Computed values

According to GGA-PBEsol, Ti2ZrMoC4 in C2/m, monoclinic (ε_biax = -1.5% in the (001) plane) has a N(E) within ~0.2 eV of E_F of 0.342 states/eV per atom.
At the RPBE level, HfTi3N2 in Amm2, orthorhombic (-0.5% uniaxial deformation along [010]) shows a cell volume per atom of 13.5 Å^3/atom.